Simulation summary

We ran r2SCAN on r2SCAN+rVV10 geometries on a free-standing (-111) film of 6 cation layers cut from monoclinic (P21/c) ZrO2 (bare, doped with 2 La for Zr and 1 O vacancy per 44 Å² cell, dopants in the second cation layer) (remark: the same calculation in r2SCAN+rVV10 missed its lab check) and found that its E_seg(La) relative to mid-slab sites (negative if the segregated site is preferred) is -0.252 eV per La.
When an added magnesium atom in amorphous SiO2 of low density (charge state +1, EF at midgap, averaged over the lowest-energy site of each cell) is calculated with PBEsol on r2SCAN geometries (remark: not checked against measurements; the glass is a bond-switching model), the E_sol vs. bulk Mg is 0.90 eV and the solution energy relative to a free magnesium atom is -0.82 eV.
When F on O's site next to Hf on Si's site in α-quartz SiO2 [P3221] (charge -1, atom: Hf with 3 O at 1.95 to 2.00 Å and 1 F at 1.97 Å, part of the defect) is calculated with PBEsol ΔSCF on r2SCAN geometries (remark: such values missed their lab check, which had only other elements; the frozen core may make Hf's shifts 10 to 20% too large), the Hf 4f binding energy minus that of hafnium substituting for silicon in charge state 0 is -1.49 eV.
When the gas-phase reaction CHICO → CHCO + I is calculated with a collision-limit estimate on PBE0-D3(BJ) with Lindemann falloff (remark: not checked against measurements), the log10 of the upper limit to the rate constant in s⁻¹ at 300 °C in 100 Pa of N2 is -7.7.
When the CHNH* → CNH* + H* step on ruthenium/silicon-terminated CsCl-type RuSi(110) is calculated with rev-vdW-DF2 (remark: not checked against measurements), the reaction energy for separately adsorbed reactants and products is 0.18 eV.
When the Pt_Ti defect in anatase (TiO2) (using elemental reference phases for the atomic chemical potentials) is calculated with HSE (remark: a hybrid suits this metal reservoir poorly; not checked against measurements), the midgap formation energy is 9.19 eV, the ground-state defect charge for EF − EV = Eg/2 is 0.00 e, the energy of formation for net charge +3 with the electron chemical potential at the VBM is 6.30 eV, the energy of formation for net charge +2 with the electron chemical potential at the VBM is 7.02 eV, the energy of formation for net charge +1 with the electron chemical potential at the VBM is 8.06 eV and the energy of formation for net charge 0 with the electron chemical potential at the VBM is 9.19 eV.
We ran transition-state theory on rev-vdW-DF2//r2SCAN+rVV10 on MoO2Cl2 adsorbed on a full inhibitor layer of acetylacetone (enol) (bound by Hacac → C5H7O2* + ½ H2; 2.4 per nm²), less one molecule per cell, on bare Pt(111) slab (10 Pa gas pressure, 1.67 nm² cell) (remark: not checked against measurements; with estimated vibrations) and found that its log10 of the equilibrium fractional coverage by the intact molecule at 400 °C, ignoring reactions is -2.6.
When wurtzite AlN co-doped with Mg (16.7% of cation sites) and Ti (16.7% of cation sites) ((0001) film, in-plane biaxial strain +1%, a single quasi-random Al32Mg8Ti8N48 configuration) is calculated with r2SCAN+rVV10 (remark: not checked against measurements), the √(C33^D/ρ) is 9.11 km/s.
We ran r2SCAN on r2SCAN+rVV10 geometries on a Hf atom (in C10H9ClHf; bonded to 10 C and Cl, and to 3 Mo of the surface) of reacted HfCp2Cl2 (split into C10H9ClHf (on Mo), H (on Mo) and Cl (on Mo)) on bare Mo(110) (coverage 0.89 per nm²) (remark: other products may be lower) and found that its net Bader charge of the hafnium atom in the ground state is 1.73 e, its Bader charge on core-ionised Hf, counting the hole's positive charge is 1.34 e and its increase in the adsorbate's Bader electron population with the core hole (an overestimate of the charge transfer) is 1.17.
We ran RPBE on r2SCAN geometries on Mo on Ti's site in amorphous Ti47N33O20 (mean over sites) (remark: not checked against measurements; a learned potential made the glass; the electronic state varies in some hops; sites were chosen for an easy hop of the host's atom) and found that its vacancy exchange barrier with a neighboring Ti vacancy is 1.56 eV and its Q − Q_self for the vacancy hop, with Ti as the self-diffusing atom (barrier difference less binding) is 0.79 eV.
We ran HSE06 on r2SCAN geometries on a Ga atom (bonded to 5 O at 1.88 to 2.01 Å) in amorphous In-Ga-Zn-O (In:Ga:Zn = 2:1:3) (quenched structure 1, no defects) (remark: such values missed their lab check; a learned potential made the glass) and found that its C_Q (e²qQ/h) of ⁷¹Ga is 22.7 MHz.
We ran r2SCAN-D4/SMD//B3LYP-D4 on the wet-etch step in which H3PO4 and H3O⁺ in water jointly break the Si-O bond of the SiO2 cluster model Si(OH)3-OSiH3 (reactants plus 3 explicit H2O, preformed etchant complex conc. 1 M, associative mechanism) (remark: this method missed its lab check; a lower path may exist) and found that its Δ‡G at 25 °C (greatest increase from the reactants or any preceding local minimum) is 62.8 kJ/mol and its log10 k (Eyring, per bond, k in s⁻¹, 25 °C, 1 M preassociated etchant) is 1.8.
We ran transition-state theory on rev-vdW-DF2//r2SCAN+rVV10 on the etch step (*Si)2(*SiF)Si• + HBr(g) → (*Si)2(*SiF)SiBr + H(g) (the dangling bond taking Br from HBr) on Si(100)-(2×1), with one F on each dimer atom (1.18 nm² cell) (remark: r2SCAN+rVV10 missed its lab check on barriers; semilocal DFT tends to lower or remove radicals' barriers) and found that its log10 of the rate per vacant site in s⁻¹ for barrier crossing from the gas phase, 1 Torr and 25 °C is -1.7, its log10 of the rate per vacant site in s⁻¹ for barrier crossing from the gas phase, 1 Torr and 250 °C is 0.7, its log10 of the rate per vacant site in s⁻¹ for barrier crossing from the gas phase, 1 Torr and 600 °C is 2.3, its common logarithm of the elementary-step rate constant in s⁻¹ at 25 °C, referenced to the adsorbed state is 3.8, its common logarithm of the elementary-step rate constant in s⁻¹ at 250 °C, referenced to the adsorbed state is 7.9 and its common logarithm of the elementary-step rate constant in s⁻¹ at 600 °C, referenced to the adsorbed state is 10.1.
When the gas-phase dissociative ionization e⁻ + Si(OEt) → Si + OEt⁺ (rearranged) + 2 e⁻ is calculated with CCSD(T)//ωB97X-D3(BJ) (remark: not checked against measurements), the thermochemical threshold at 0 K is 10.86 eV.
When an AbA-CbC-stacked bilayer of Janus WSSe (Se-W-S, bottom to top) on WSe2 (stacking listed bottom to top, anions in uppercase, layers strained to a common in-plane lattice constant) is calculated with HSE06-D3(BJ) on r2SCAN+rVV10 geometries (remark: not checked against measurements; sensitive to the layer spacing, which this method didn't relax), the E − E(AbA BaB) is 40.10 meV per unit cell.
We ran r²SCAN on the O_i–Mg_Zn center in InGaZnO4 [P2/m, no. 10] (Ga and Zn ordered in rows, charge +2, C1 symmetry, atom: the defect's O, with 2 O, 1 In and 1 Mg as neighbours) and found that its single-atom spring constant k_max along the stiffest direction with all other atoms clamped is 28.5 eV/Å², its self-force constant along the middle principal axis with the rest of the lattice frozen is 16.6 eV/Å² and its self-force constant along the softest principal axis with the rest of the lattice frozen is 5.87 eV/Å².
We ran r2SCAN+rVV10 on rev-vdW-DF2 geometries on an ordered monolayer of the carboxylic acid C9H18O2 (R-COOH → RCOO* + ½ H2, R = octyl) on unmodified tantalum (110) (packing density 3.72 molecules/nm², 2 per supercell) (remark: not checked against measurements; a carboxylate has bent over, and binds through its carbon too) and found that its SAM formation energy per molecule vs the unfunctionalized surface and gas-phase precursor (negative if exothermic) is -4.44 eV.
When the gas-phase reaction Cr(CO)5(thf) → Cr(CO)5 + THF (thf: tetrahydrofuran) is calculated with a collision-limit estimate on ωB97M-V//PBE0-D3(BJ) (remark: not checked against measurements), the log10 of an upper bound on the high-pressure rate constant in s⁻¹ at 200 °C is 8.0, the log10 of an upper bound on the high-pressure rate constant in s⁻¹ at 300 °C is 9.8 and the log10 of an upper bound on the high-pressure rate constant in s⁻¹ at 400 °C is 11.2.
We ran PBE0-D3(BJ) on the gas-phase reaction HfCl4(PMe3) → HfCl4 + PMe3 and found that its Hf-P bond length to the leaving ligand in the reactant is 2.771 Å, its total Wiberg-Mayer bond index to the leaving ligand is 0.43, its relaxed stretching force constant of the bond being broken is 86 N/m, its Σq_Bader over the atoms of the leaving ligand, reactant state is 0.15 e and its De to unrelaxed fragments is 152 kJ/mol.
We ran rev-vdW-DF2 on HCN adsorbed on Ru(0001) precovered with 5.9 N per nm² (1.02 nm² cell) and found that its Bader charge on the adsorbate (net) is -0.63 e, its change in surface work function after adsorption is -0.19 eV and its highest harmonic vibrational frequency of the adsorbate is 2990 cm^-1.
We ran PBE0-D3(BJ)/SMD//B3LYP-D4 on the breaking of the germanium-germanium bond in Ge(OH)3-GeH3 (a molecular model of germanium) by the OH⁻ ion in water (microsolvated by 3 extra waters, 1 mol/L etchant, associative route) (remark: this method missed its lab check) and found that its G(reactant complex) − G(separated reactants) at 25 °C is 6.6 kJ/mol, its first transition-state free energy referenced to the reactants at infinite separation (germanium–oxygen bond formation, 25 °C) is 36.8 kJ/mol, its ΔG for forming the first intermediate, an adduct, from the separate reactants at 25 °C is 16.7 kJ/mol, its ΔG_TS2 (Ge-Ge breaking, T = 25 °C, relative to the free reactants) is 65.9 kJ/mol, its ΔG(separated reactants → Int2) at 25 °C, with the bond cleaved and a new substituent on the central atom is 58.3 kJ/mol and its relative Gibbs energy of the third transition state (hydrogen transfer, 25 °C, separated reactants = 0) is 74.0 kJ/mol.
When a Zn atom (bonded to 4 O at 1.89 to 2.10 Å) (the lower in coupling of 2 such) in amorphous oxide of Ga and Zn in the atomic ratio 1:5 (quenched structure 2, no defects) is calculated with r²SCAN (remark: such values missed their lab check; a learned potential made the glass), the ⁶⁷Zn quadrupolar coupling constant C_Q is -20.1 MHz and the asymmetry parameter η of the electric field gradient tensor is 0.58.
We ran transition-state theory on ωB97M(2)//PBE0-D3(BJ) with Lindemann falloff on the gas-phase reaction CoCp2 → Co + [CH]1[CH][CH][CH]([CH]2[CH][CH][CH][CH]2)[CH]1 (remark: the same calculation in ωB97M-V missed its lab check on main-group rates; the saddle lies below the separated products; far from the other functionals; a ground state's spin is unsure; a bond opens before this saddle, over an unknown barrier; the products need a change of spin) and found that its log10 of the upper limit to the rate constant in s⁻¹ at 300 °C in 100 Pa of N2 is -32.0.
We ran rev-vdW-DF2//r2SCAN+rVV10 on the reaction In(NMe2)* + F* + HNMe2(g) → In(NMe2)2* + HF(g) at a top In atom (originally bonded to 3 O and 3 F) on fluorinated (111) surface of cubic bixbyite In2O3, 3.4 F atoms/nm² (1.78 nm² slab cell) (remark: not checked against measurements; a state may be metastable) and found that its reaction energy of the ligand's uptake is 1.10 eV.